{"formula": "monoclinic Nb₃CN₂(010)", "sg": "No. 4", "case": "15.6-Å-thick slab", "xc": "r2SCAN+D3(BJ)", "work function [eV]": 3.49}
{"formula": "monoclinic LiP (lithium monophosphide)", "sg": "No. 14", "case": "(010) slab, 12.3-Å-thick slab", "xc": "r2SCAN+rVV10", "work function [eV]": 4.37}
{"formula": "Ti5Ni3", "sg": "P4/mmm", "case": "(110) surface, 8.4 Å film", "xc": "HSE", "work function [eV]": 3.95}
{"formula": "monoclinic Eu₅Pd₂(001)", "sg": "No. 15", "case": "3.8-Å-thick slab", "xc": "r²SCAN", "work function [eV]": 2.53}
{"formula": "monoclinic Ta₄Mo₃(100)", "sg": "No. 12", "case": "10.1-Å-thick slab", "xc": "SCAN+rVV10", "work function [eV]": 4.21}
{"formula": "VMo4", "sg": "C2/m", "case": "(100) surface, 12.6 Å film", "xc": "r2SCAN+SOC", "work function [eV]": 4.08}
{"formula": "tetragonal Ba₂LaRh(100)", "sg": "No. 129", "case": "8.2-Å-thick slab", "xc": "r2SCAN+rVV10", "work function [eV]": 2.42}
{"formula": "monoclinic AuCu₂In₄(100)", "sg": "No. 12", "case": "3.6-Å-thick slab", "xc": "mBEEF", "work function [eV]": 4.05}
{"formula": "TiTa2Ru4Al", "case": "(110) film, about 9 Å thick, with Ir for the outermost Al", "xc": "HISS", "work function [eV]": 4.85}
{"formula": "orthorhombic CoNi₅(100)", "sg": "No. 65", "case": "10.4-Å-thick slab", "xc": "HSE", "remark": "doubtful: the run may have ended in a false, metastable or unconverged electronic or spin state", "work function [eV]": 4.24}
{"formula": "Ag (elemental silver)", "case": "(311) slab, 4.9-Å-thick slab", "xc": "r2SCAN+SOC", "work function [eV]": 4.16, "experimental value": "Ag (Fm-3m): work function = 4.6 eV"}
{"formula": "tetragonal LaZnSi(100)", "sg": "No. 119", "case": "6.3-Å-thick slab", "xc": "GGA-PBEsol", "work function [eV]": 3.38}
{"formula": "Nb2Rh", "sg": "I4/mcm", "case": "(101) surface, 6.0 Å film", "xc": "GGA-PBEsol", "work function [eV]": 4.37}
{"formula": "monoclinic Nb₄Ru(100)", "sg": "No. 12", "case": "12.9-Å-thick slab", "xc": "WC", "work function [eV]": 3.15}
{"formula": "tetragonal YMn₂B₂(100)", "sg": "No. 139", "case": "3.4-Å-thick slab", "xc": "PBEsol+SOC", "work function [eV]": 3.15}
{"formula": "tetragonal Ti₄TaRu₃Al₂(110)", "sg": "No. 99", "case": "4.3-Å-thick slab", "xc": "HSE", "work function [eV]": 4.26}